Simulation summary

| Crystal | Symmetry | Case | Functional | Remark | Ionization energy [eV] |
|---|---|---|---|---|---|
| ordered Cd0.5Hg0.5S | Pmc21 | (010)-oriented surface, 21.5 Å film | r2SCAN meta-GGA | - | 6.1 |
| Cl6 Hg1 K2 Mn1 | P-1 | (110)-oriented surface, 3.6 Å film | HISS | not the ground state | 6.7 |
| Ag1 Rb2 Se4 V1 | Fddd | (100)-oriented surface, 5.9 Å film | HSE06 hybrid DFT | - | 4.2 |
| ScTaO4 | Pmn21 | (100) surface, 7.8 Å film | HISS+SOC | - | 9.1 |
| YFBr2 | Immm | sheet, 3 layers | rVV10 | - | 7.4 |
| ordered Sn0.5Ge0.5S0.75Se1.25 | - | sheet | rev-vdW-DF2 | doubtful | 6.2 |
| ordered Cs0.4Li0.6Br | C2/m | (010)-oriented surface, 4.3 Å film | PBEsol+D3(BJ) | - | 6.5 |
| InGa3Al2N6 | C2 | (100) surface, 4.8 Å film | r2SCAN meta-GGA | - | 5.7 |
| ordered ReS0.5Se1.5 | P-1 | sheet, 2 layers | DFT-LDA | - | 5.5 |
| H1 K1 Se3 | P-1 | (100)-oriented surface, 18.9 Å film | PBEsol+D3(BJ) | - | 4.7 |
| Au1 P1 S2 | Pm | sheet, 3 layers | r²SCAN+D3(BJ) | doubtful | 4.7 |
| Au1 In1 Te2 | Pccm | sheet, 1 layer | PBEsol+D4 | - | 5.4 |